{"compound": "RuAl", "space_group": "Pm-3m", "system": "V migration by the vacancy mechanism, on Al's site, paired with a vacancy of Al", "method": "optB86b-vdW on r2SCAN geometries", "remark": "not checked against measurements; a lower, disordered structure isn't counted; a lower path may be missing; activation energies built on it missed their lab check", "migration barrier (in all three dimensions) [eV]": 3.40, "top of the highest hop in which the guest moves (above the lowest guest-vacancy pair) [eV]": 3.40}
{"compound": "diamond (C)", "system": "nearest-neighbor C(i)–C(i) pair, charge 0, C1 symmetry, local vibrational mode: the highest of 5 found about its light atoms", "method": "r2SCAN", "remark": "the defect has a further local mode, which wasn't calculated", "isotope shift of the harmonic wavenumber (¹³C in place of ¹²C at both of the defect's C) [cm-1]": -34.1, "isotope shift of the harmonic wavenumber (¹³C in place of ¹²C at a C 1.28 Å from the defect's C) [cm-1]": -27.7}
{"compound": "Ni monomer on Pd(111)", "method": "transition-state theory on PBEsol", "remark": "the same calculation in r2SCAN+rVV10 missed its lab check on barriers", "rate per path of hopping in the easiest direction (25 °C) [s⁻¹]": 9.3e+09, "rate per path of hopping in the easiest direction (100 °C) [s⁻¹]": 2.9e+10, "rate per path of hopping in the easiest direction (250 °C) [s⁻¹]": 1.1e+11}
{"compound": "interstitial Pd in amorphous Ta39Al14N47", "system": "seeded in the largest open-volume sites and relaxed, site-averaged", "method": "PBEsol on r2SCAN geometries", "remark": "the same calculation in r2SCAN missed its lab check; a learned potential made the glass; other atoms move most in some hops; single hops understate the barrier to diffusion", "barrier of the easiest single hop [eV]": 1.00, "solution energy at the easiest hop's saddle (against bulk Pd) [eV]": 1.77}
{"compound": "CdMg3Te4", "space_group": "P-43m, #215", "system": "In(Mg) center, alloy with ordered site occupancies, growth conditions best suited to forming the defect, μ_In − μ_In(elemental) = -0.35 eV, μ_Mg − μ_Mg(elemental) = -1.53 eV", "method": "r2SCAN+rVV10 with HSE06 band edges", "remark": "not checked against measurements", "formation energy with Fermi level at valence band top (charge +1) [eV]": -1.25, "formation energy with Fermi level at valence band top (charge -1) [eV]": 3.26}
{"compound": "pristine molybdenum (110) substrate", "system": "C atom (bonded to H and 2 C, and to 2 Mo of the surface) of intact adsorbed NiCp2, adsorbed at an areal density of 0.89/nm²", "method": "r2SCAN+rVV10", "remark": "partly dissociated, with a bond stretched by over 18%; at best metastable, as a reacted form is lower", "bond length C-H [Å]": 1.10, "shortest bond length C-C [Å]": 1.49, "longest bond length C-C [Å]": 1.52, "shortest bond length C-Mo (to the surface) [Å]": 2.21, "longest bond length C-Mo (to the surface) [Å]": 2.61, "height above the adsorbate-free surface's top heavy atom [Å]": 2.0}
{"compound": "the transition state of the gas-phase oxidative addition Rh(acac) + H2S → RhH(acac)(SH)", "system": "triplet path; acac: acetylacetonate", "method": "ωB97X-D3(BJ)", "magnitude of the imaginary frequency [cm-1]": 686, "total Hirshfeld charge on the first reactant's atoms [e]": 0.05, "net spin population on the first reactant's atoms": 1.83}
{"compound": "In-Zn-O in the amorphous phase (In:Zn at. ratio 1:5)", "system": "O atom (bonded to 1 In and 3 Zn; 3.89 Å from the defect) at interstitial H (charge +1; as a hydroxyl; nearest metals Zn at 2.4 Å, Zn at 2.4 Å, Zn at 2.5 Å, Zn at 2.8 Å and Zn at 2.8 Å)", "method": "HSE06 on r2SCAN geometries", "remark": "such values missed their lab check; a learned potential made the glass", "quadrupole coupling C_Q of ¹⁷O [MHz]": 3.54}